Relaxed structures from a DFT study of the reaction SiH3CH3* → CH3* + SiH3* on Si-terminated tetragonal WSi2(112) precovered with 12.9 O per nm²

They can include metastable forms and reference structures, such as a clean host or a free molecule. Learned potentials proposed many of the starting structures, and made any amorphous part.

A slab (O16Si60W24), relaxed in rev-vdW-DF2 with the first 48 atoms held:
100
Lattice="12.8777 0 0 -3.2607 9.6582 0 0 0 27.5" pbc="T T F"
Si 3.079 3.092 6
Si 9.518 3.092 6
Si -0.154 6.311 6
Si 6.285 6.311 6
Si 3.051 9.531 6
Si 9.49 9.531 6
Si 5.51 2.3 6.67
Si 11.949 2.3 6.67
Si 2.276 5.519 6.67
Si 8.715 5.519 6.67
Si -0.957 8.739 6.67
Si 5.482 8.739 6.67
W 1.479 1.485 7.322
W 7.918 1.485 7.322
W 4.685 4.705 7.322
W 11.124 4.705 7.322
W 1.451 7.924 7.322
W 7.89 7.924 7.322
Si 3.887 0.671 7.973
Si 10.326 0.671 7.973
Si 0.654 3.89 7.973
Si 7.093 3.89 7.973
Si 3.86 7.109 7.973
Si 10.299 7.109 7.973
Si 3.085 3.098 8.643
Si 9.524 3.098 8.643
Si -0.148 6.317 8.643
Si 6.29 6.317 8.643
Si 3.057 9.537 8.643
Si 9.496 9.537 8.643
W 5.493 2.283 9.294
W 11.932 2.283 9.294
W 2.26 5.503 9.294
W 8.699 5.503 9.294
W -0.973 8.722 9.294
W 5.465 8.722 9.294
Si 1.462 1.468 9.946
Si 7.901 1.468 9.946
Si 4.668 4.688 9.946
Si 11.107 4.688 9.946
Si 1.435 7.907 9.946
Si 7.874 7.907 9.946
Si 3.893 0.676 10.616
Si 10.332 0.676 10.616
Si 0.66 3.896 10.616
Si 7.099 3.896 10.616
Si 3.866 7.115 10.616
Si 10.304 7.115 10.616
W 9.514 3.096 11.186
W -0.136 6.318 11.194
W 6.232 6.3 11.245
W 3.058 9.521 11.2
W 9.504 9.528 11.212
W 3.086 3.079 11.258
Si 5.381 8.798 11.9
Si 5.487 2.32 12.022
Si 2.24 5.425 12.017
Si 8.748 5.57 12.003
Si -0.939 8.808 11.991
Si 11.881 2.247 12.094
Si 11.191 4.712 12.533
Si 1.569 7.927 12.508
Si 7.99 1.556 12.556
Si 4.794 4.693 12.564
Si 1.532 1.461 12.706
W 7.175 3.903 13.127
W 0.574 3.962 13.104
W -2.359 7.051 13.106
W 4.035 0.624 13.166
W 10.233 0.725 13.264
W 3.838 7.034 13.281
Si 8.516 8.433 13.314
Si 6.076 8.135 14.075
O 0.998 1.368 14.353
Si 7.017 5.987 14.437
O 5.909 0.668 14.505
O 8.993 3.859 14.567
O -0.631 7.089 14.608
O 9.715 8.465 14.634
Si 2.645 8.675 14.713
O 3.184 5.963 14.829
Si 6.404 2.282 14.94
Si 9.652 5.417 14.906
Si 3.683 2.335 14.993
Si 1.999 4.829 15.028
Si 0.042 8.634 15.025
Si 9.124 2.252 15.082
Si -0.448 5.421 15.075
Si 0.782 0.111 15.396
Si 11.247 1.197 15.441
O 2.651 3.42 15.635
O 8.267 6.105 15.566
O 5.059 2.654 15.84
O 1.47 8.338 15.85
O 7.71 1.969 15.902
O 10.973 5.17 15.883
O 0.844 5.367 16.126
O -1.115 9.236 16.087
O 10.292 2.196 16.314
O 12.489 0.684 16.392
